Calculated properties

optB86b-vdW predicts that a bilayer of H-MoSeTe (Se-Mo-Te from the bottom) on H-MoSeTe (Te-Mo-Se from the bottom) midway between AbA BaB and AbA CbC stacking (sites lettered from the bottom, anions in capitals) (remark: not checked against measurements; sensitive to the choice of valence shells) has a total energy relative to the AbA BaB configuration of 20.39 meV per unit cell and an interlayer spacing d (between the facing atomic planes) of 3.231 Å. LDA predicts that a bilayer of H-WSeTe (Te-W-Se from the bottom) on H-WSeTe (Se-W-Te from the bottom) midway between AbA BaB and AbA CbC stacking (sites lettered from the bottom, anions in capitals) (remark: not checked against measurements) has a total energy relative to the AbA BaB configuration of 53.97 meV per unit cell and an interlayer spacing d (between the facing atomic planes) of 3.667 Å.